DFT results

Sb2OF8 (C2/c) / r²SCAN+rVV10, harmonic / lowest optical phonon at Γ (negative if imaginary) by r2SCAN 25 cm⁻¹ / highest phonon at Γ without the LO shift by r2SCAN 881 cm⁻¹ / lowest phonon among the waves that double the cell (negative if imaginary) by r2SCAN 17 cm⁻¹ / most imaginary phonon (negative, or 0 if there is none) by r2SCAN 0 cm⁻¹ / top of the phonon spectrum by r2SCAN 901 cm⁻¹ / mean phonon frequency by r2SCAN 326 cm⁻¹
Fe4CoSi(110) (P4/mmm) / r²SCAN / surface energy 2.2 J/m2
CaAl2O4-II / HSE / theoretical band gap 6.3 eV
Pr2TeS (R3m) / r²SCAN+rVV10 / volume 28 Å³/atom